Computed values

[r²SCAN] Cu (Fm-3m), Ta-Cl pair (Ta on Cu's site and Cl on Cu's site), 108-site supercell, 4.01 Å apart, on lattice sites 3.57 Å apart, sharing no host neighbours: V_rel(pair) − ΣV_rel(isolated defects) = 1.0 Å3, largest displacement among the host lattice atoms = 0.13 angstrom, Bader charge on Ta = 1.15 e, d_min(Ta-Cu) = 2.58 angstrom, off-centre shift of tantalum relative to its lattice site = 0.04 angstrom, Bader charge on Cl = -0.60 e
[r²SCAN] Al (Fm-3m), Cu-S pair (Cu on Al's site and S off-centre on a vacant Al site), 108-site supercell, 2.34 Å apart, on lattice sites 2.82 Å apart, sharing no host neighbours, S beside 4 Al: V_rel(pair) − ΣV_rel(isolated defects) = 2.2 Å3, largest displacement among the host lattice atoms = 0.05 angstrom, Bader charge on Cu = -1.13 e, d_min(Cu-Al) = 2.48 angstrom, off-centre shift of copper relative to its lattice site = 0.39 angstrom, Bader charge on S = -1.61 e